Computed values

Al4AsBi3 in R3m
functional: SevenNet-l3i5 (machine-learned potential)
bulk modulus: 41 GPa

ZrNbSiC in P-6m2
functional: PBEsol
bulk modulus: 190 GPa

ZrSn3O8 in Immm
functional: PET-OMAD-S (machine-learned potential)
bulk modulus: 188 GPa

TaCs2SBr5 in I4mm
functional: PBEsol
bulk modulus: 12 GPa

Rb2Sb2STeSe2 in P1
functional: PET-OMAD-S (machine-learned potential)
bulk modulus: 13 GPa

Zr2NbCN2 in I4mm
functional: PET-OMAD-S (machine-learned potential)
bulk modulus: 247 GPa

RhCo2Y2Si in C2/m
functional: r²SCAN
bulk modulus: 143 GPa

Cd3HgSe2Te2 in Amm2
functional: PET-MAD-S 1.6 (machine-learned potential)
bulk modulus: 42 GPa

ScYCSe in P-3m1
functional: PET-MAD-S 1.6 (machine-learned potential)
bulk modulus: 99 GPa

In4Sb2S3 in P-3m1
functional: rVV10
bulk modulus: 41 GPa

AlInSSe2 in Cc
functional: PET-OMat-S (machine-learned potential)
bulk modulus: 22 GPa

Cd2HgS2Te in P3m1
functional: Stillinger-Weber (force field)
bulk modulus: 54 GPa

Al3PAs2 in P3m1
functional: SevenNet-l3i5 (machine-learned potential)
bulk modulus: 71 GPa

AuSr2Sb in P4/mmm
functional: PET-OMAD-S (machine-learned potential)
bulk modulus: 41 GPa

AlFeRh2 in P4/mmm
functional: PBEsol
bulk modulus: 217 GPa

ScGa3Zn2O8 in R-3m
functional: SevenNet-0 (machine-learned potential)
bulk modulus: 156 GPa

NbTaMo4 in Cmmm
functional: HSE06
bulk modulus: 259 GPa

Be2CaN2 in I4/mcm
functional: PET-OMAD-S (machine-learned potential)
bulk modulus: 112 GPa

GaAlAu4Mg2Ca2 in C222
functional: PBEsol
bulk modulus: 73 GPa

InCuAgSc in F-43m
functional: PBEsol
bulk modulus: 105 GPa

Hf2NiGa in P4/mmm
functional: MACE-MPA-0 (machine-learned potential)
bulk modulus: 125 GPa

Sc4AsSbPBi in P2/m
functional: PET-MAD-S 1.6 (machine-learned potential)
bulk modulus: 76 GPa

Si2GeGa in Cm
functional: PBEsol
bulk modulus: 53 GPa

BiRbCl3F in Cm
functional: PBEsol
bulk modulus: 16 GPa